Calculated properties

## Sm2OSeF2 [P6_3/m, hexagonal]
r²SCAN shifted to the HSE06 gap results
n⊥c (λ = 589 nm): 2.15
refractive index along the c axis at 589 nm: 2.28

## Na5CuO4 [P4/nmm, tetragonal]
r²SCAN shifted to the HSE06 gap results
n⊥c (λ = 589 nm): 2.12
refractive index along the c axis at 589 nm: 1.68

## GdFePoO6 [P-31c, trigonal]
r²SCAN+U shifted to the HSE06 gap results
n⊥c (λ = 589 nm): 2.24
refractive index along the c axis at 589 nm: 2.12

## rhombohedral Zn3B7O13Cl boracite
r²SCAN shifted to the HSE06 gap results
n⊥c (λ = 589 nm): 1.74
refractive index along the c axis at 589 nm: 1.71

## YVN2 [P6_3/mmc, hexagonal]
r²SCAN shifted to the HSE06 gap results
n⊥c (λ = 589 nm): 4.05
refractive index along the c axis at 589 nm: 4.46

## LiOH·H2O [C2/m]
r²SCAN+rVV10 shifted to the HSE06 gap results
n (λ = 589 nm, E at 25° to c): 1.46
refractive index for 589 nm light polarised parallel to the b-axis: 1.49
principal refractive index at 589 nm (44° from a): 1.53
lab value: refractive index 1.46 (monoclinic, at 589 nm, least principal value, 298 K)

## CsInBrCl [R3m, rhombohedral]
r²SCAN+rVV10 shifted to the HSE06 gap results
n⊥c (λ = 589 nm): 1.96
refractive index along the c axis at 589 nm: 2.00

## GdVO2(SeO3)2 [P21/m]
r²SCAN shifted to the HSE06 gap results
n (λ = 589 nm, E at 36° to c): 2.12
principal refractive index at 589 nm (37° from a): 2.13
refractive index for 589 nm light polarised parallel to the b-axis: 2.53

## K2YSbSe4 [P2/m]
r²SCAN+rVV10 shifted to the HSE06 gap results
refractive index at 589 nm approximately along c*: 2.77
refractive index for 589 nm light polarised parallel to the b-axis: 3.25
principal refractive index at 589 nm (7° from a): 3.36

## Hf(Se2O5)(SeO4) [Cc]
r²SCAN shifted to the HSE06 gap results
refractive index at 589 nm approximately along c*: 1.82
principal refractive index at 589 nm (4° from a): 1.84
refractive index for 589 nm light polarised parallel to the b-axis: 1.86

## Ho2Be2SiO7 [P-42_1m, tetragonal]
r²SCAN shifted to the HSE06 gap results
n⊥c (λ = 589 nm): 1.82
refractive index along the c axis at 589 nm: 1.79

## BaYAgO3 [P2_1/m, monoclinic]
r²SCAN shifted to the HSE06 gap results
refractive index at 589 nm approximately along c*: 2.05
refractive index for 589 nm light polarised parallel to the b-axis: 2.12
principal refractive index at 589 nm (4° from a): 2.15